{"formula": "gas-phase ionizing electron–Ti(SiH₃)Cl₃ collision yielding Cl + Ti(SiH₃)Cl₂⁺ + 2e with the ion in a rearranged structure", "xc": "B2GP-PLYP-D3(BJ)//ωB97X-D3(BJ)", "remark": "not checked against measurements", "0 K thermochemical threshold energy [eV]": 12.18}
{"formula": "amorphous InGaZnO4 of low density (5.53 g/cm³)", "case": "Zn atom (bonded to 4 O; 3.38 Å from the defect) at an O vacancy holding one H (charge -1; as H on metal; the missing O was bonded to 1 In and 2 Ga; nearest metals Ga at 1.6 Å, In at 2.3 Å, Ga at 2.6 Å, Zn at 3.5 Å and Ga at 3.5 Å)", "xc": "r²SCAN", "remark": "not checked against measurements; a learned potential made the glass; metals trap two of the electrons, and in HSE06 such forms are almost never as stable as charge +1; includes a lasting rearrangement of the glass; without the cell's charged background, about 0.2 eV higher per unit of positive charge; with the core hole its sign may differ", "initial-state Zn 1s core-level shift (CLS) from the mean Zn binding energy in the defect-free film [eV]": -0.24, "Zn 1s binding energy shift without final-state effects, relative to the same atom in the absence of the defect [eV]": 0.03}
{"formula": "gas-phase formation of MoH(O)₂I and Al(CH₃)₂I from MoO₂I₂ and AlH(CH₃)₂ via ligand exchange", "xc": "PW6B95-D3(BJ)//ωB97X-D3(BJ)", "remark": "not checked against measurements", "heat of reaction ΔH at 298 K [kJ mol⁻¹]": -22.3}
{"formula": "α-Ga2O3", "sg": "R-3c", "case": "B on Ga's site, neutral, B relaxed off the site, 1e20 defects/cm³, averaged over directions", "xc": "PBEsol (partly with r²SCAN force constants) + T-matrix and Boltzmann transport", "remark": "the same calculation in r2SCAN missed its lab check; the change in the bonds probably reaches beyond the atoms calculated", "phonon thermal conductivity at 300 K with the defect's mass mismatch but unchanged force constants [W/mK]": 14.8, "lattice thermal conductivity κL at 300 K including only the force-constant perturbation of the defect [W/mK]": 12.8}
{"formula": "clean MgO(100)", "case": "C atom (bonded to 3 H and N; one of 2 alike) of intact adsorbed SiMe3(NMe2), coverage 0.71 per nm²", "xc": "PBEsol ΔSCF on r²SCAN+rVV10 geometries", "remark": "its lab check passed, but had no case like this", "C 1s BE (vs. E_vac of the adsorbate-free surface, one-point calibration to experiment) [eV]": 290.52}
{"formula": "PtLuGe", "sg": "Pnma, orthorhombic", "case": "r2SCAN structure, axes b < a < c", "xc": "GGA-PBEsol", "Sharvin conductance per unit area through the (111) plane [×10¹⁵ S/m²]": 0.483}
{"formula": "amorphous In₂O₃", "case": "O atom (neighbours In at 2.05 Å (which has 4 O), In at 2.12 Å (6 O), In at 2.20 Å (5 O); 2.12 Å from the defect) at an O vacancy (charge +2; the missing O was bonded to 4 In; nearest metals In at 2.2 Å, In at 2.5 Å, In at 2.9 Å, In at 3.0 Å and In at 3.6 Å)", "xc": "r²SCAN with half a core hole", "remark": "such values missed their lab check; a learned potential made the glass", "chemical shift of the O K absorption edge onset vs. the same atom with the defect absent [eV]": -0.36, "O K-edge XAS centroid shift vs. the same atom in the defect-free structure [eV]": -0.59}
{"formula": "gas-phase ion-pair dissociation e⁻ + AlFCl → AlCl⁺ + F⁻ + e⁻", "xc": "PBE0-D3(BJ)//ωB97X-D3(BJ)", "remark": "not checked against measurements", "0 K thermochemical threshold energy [eV]": 10.51}
{"formula": "amorphous SiO₂ surface bearing 4.1 OH per square nanometre", "case": "etch step (*O)Si(OH)3 + H2O(g) → *OH + Si(OH)4(g) (H2O breaking the last Si-O back bond; once the site has reacted with 1 H2O), at a site where one Si atom starts bonded to O at 1.61, O at 1.62, O at 1.63, O at 1.64 Å, 1.45 nm² cell", "xc": "HSE06-D3(BJ)//r²SCAN+rVV10", "remark": "r2SCAN+rVV10 missed its lab check on barriers; a higher saddle may lie on the way; one patch of a glass that a learned potential made; one site of one small amorphous model; the surface is metastable, as it has a lower form", "intrinsic barrier from the adsorbed state [eV]": 1.71, "apparent activation barrier relative to the separated reactants [eV]": 0.97, "Ea,rev (from the adsorbed products) [eV]": 1.35, "overall activation energy with desorption included, taken as the largest climb from any state to a later one [eV]": 1.71}
{"formula": "gas-phase reaction Ga(nBu)Cl2 → GaHCl2 + C4H8", "case": "C4H8: 1-butene", "xc": "r²SCAN-D4//PBE0-D3(BJ)", "remark": "the same calculation in ωB97M-V missed its lab check", "Δ‡H at 298 K (one step) [kJ mol⁻¹]": 162.1}
{"formula": "clean Ru(0001) surface", "case": "MoCl5 adsorbed on a full inhibitor layer of acetylacetone (enol) (bound by Hacac → C5H7O2* + ½ H2; 2.5 per nm²), 1.57 nm² cell", "xc": "transition-state theory on rev-vdW-DF2//r²SCAN+rVV10", "remark": "not checked against measurements; it binds more strongly between the inhibitors; the adsorbed precursor is ionized, so this holds only at about one per cell; with estimated vibrations", "Arrhenius activation energy Ea,des for desorption of the intact molecule, T = 400 °C [eV]": 1.37, "base-10 logarithm of the rate constant for desorption of the intact molecule in s⁻¹ at 250 °C": 3.6, "base-10 logarithm of the rate constant for desorption of the intact molecule in s⁻¹ at 400 °C": 6.6, "base-10 logarithm of the rate constant for desorption of the intact molecule in s⁻¹ at 550 °C": 8.4}
{"formula": "gaseous bismuth trichloride (BiCl3)", "case": "Bi atom (bonded to 3 Cl), isolated molecule", "xc": "r²SCAN ΔSCF on r²SCAN+rVV10 geometries", "remark": "its lab check passed, but lacked some of these elements", "core-level Bi 4f7/2 binding-energy shift (relative to Bi bonded to 3 C in gaseous BiMe3) [eV]": 3.31, "initial-state part of the Bi 4f7/2 shift (relative to Bi bonded to 3 C in gaseous BiMe3) [eV]": 3.16, "final-state (screening) part of the Bi 4f7/2 shift (relative to Bi bonded to 3 C in gaseous BiMe3) [eV]": 0.15}